{"compound": "TiZrHf2N4", "space_group": "P3m1", "system": "substitutional C impurity at the N site (next to 6 Hf), sublattice concentration 1/16", "method": "DFT (PBEsol)", "density of states within about 0.4 eV of the Fermi energy [states/eV per atom]": 0.276}
{"compound": "Fe2Ga2S5", "system": "In substituting for Fe in a sheet, 1 in 8", "method": "DFT (PBEsol)", "remark": "not the ground state; doubtful: the cells may be in different spin or electronic states, so their differences needn't come from the stated change", "density of states within about 0.4 eV of the Fermi energy [states/eV per atom]": 0.356}
{"compound": "MoNbSi", "space_group": "P-62m", "system": "substitutional Mn impurity at the Mo site, dopant: Mn, 16.7%", "method": "DFT (PBEsol)", "density of states within about 0.4 eV of the Fermi energy [states/eV per atom]": 0.419}
{"compound": "LaCaN4", "space_group": "C2", "system": "neutral antisite La on the Ca sublattice, 24-atom simulation cell", "method": "r2SCAN meta-GGA", "density of states within about 0.4 eV of the Fermi energy [states/eV per atom]": 0.456}
{"compound": "zirconium disilicide", "space_group": "C2/c", "system": "substitutional As impurity at the Si site (next to 2 Si and 6 Zr), sublattice concentration 1/20", "method": "HSE06 hybrid DFT", "density of states within about 0.4 eV of the Fermi energy [states/eV per atom]": 0.255}
{"compound": "molybdenum", "system": "substitutional Pd, sublattice concentration 1/32", "method": "DFT (PBEsol)", "remark": "doubtful", "density of states within about 0.4 eV of the Fermi energy [states/eV per atom]": 0.694}
{"compound": "A15 AuNb3", "system": "substitutional Mn impurity at the Nb site, sublattice concentration 1/24", "method": "DFT (PBEsol)", "density of states within about 0.4 eV of the Fermi energy [states/eV per atom]": 1.125, "spin polarization near the Fermi level [%]": -2.62, "total magnetization of the cell [Bohr magnetons]": 3.196, "maximum site-projected spin moment [Bohr magnetons]": 2.773}
{"compound": "Pt2Ti2S3Se5", "space_group": "Pm", "system": "neutral S monovacancy (site 2 of 3), 24-atom simulation cell", "method": "GFN1-xTB (tight binding)", "density of states within about 0.4 eV of the Fermi energy [states/eV per atom]": 1.195}